First-principles data

## Zr3CuAu2Ga3Sn3 (space group P-1), -3% biaxial strain in the (010) plane, other dimensions held
DFT-PBEsol results
remark: without LO-TO splitting
highest zone-center phonon: 253 cm⁻¹

## ZnAu2Pd (space group I-4m2, tetragonal)
DFT-r2SCAN results
density of states within about 0.2 eV of the Fermi level: 0.236 states/eV per atom
mean Fermi velocity: 11.43 10⁵ m/s
Drude plasma energy (mean over directions): 7.222 eV
Drude plasma energy (in the basal plane): 6.272 eV
Drude plasma energy (along c): 8.821 eV
resistivity times mean free path, ρλ (mean over directions): 10.96 10⁻¹⁶ Ω m²

## BiGaBa (space group P3m1, trigonal)
DFT (LDA) results
remark: doubtful: the gap is so narrow that the bands may be inverted
electron effective mass: 0.33 electron masses

## Ti4Ta4CrMo (space group P-1), -3.6% biaxial strain in the (001) plane
r²SCAN+SOC results
density of states within about 0.2 eV of the Fermi level: 1.194 states/eV per atom
energy relative to the unstrained cell: 37.91 meV/atom
mean in-plane stress, positive in tension: -10.25 GPa